Computed values

* ZrCrGe (P-62m): WC density of states N(E) averaged over approximately EF ± 0.2 eV 0.440 states/eV per atom, spin polarization ratio near the Fermi energy 10.58 %, maximum atom-resolved spin moment 1.855 Bohr magnetons
* MoRhPt(110) slab (I4mm), 5.8 Å thick film: HSE06 theoretical band gap Eg 0.00 eV
* Sc2Pd3Au4 (C2/m): BLYP density of states N(E) averaged over approximately EF ± 0.2 eV 0.495 states/eV per atom
* CoRuPt2Ni3 (Imm2): PET-OMat-S (machine-learned potential) compression modulus 211 GPa
* V3N2 (R-3c): PBEsol compression modulus 304 GPa
* Co2Ni2GeSi3 (Pm), point defect Si_Ge^0, 32-atom supercell, referenced to the pure elements: AM05 (remark: doubtful: it includes the strain energy of another functional's geometry) formation enthalpy -0.57 eV
* MnZnGa4O8 (F-43m): HSE06 theoretical band gap Eg 2.86 eV
* Cu3Ga3S4O2 (P-1): r²SCAN harmonic average of the effective mass of holes over crystal directions 1.316 m_0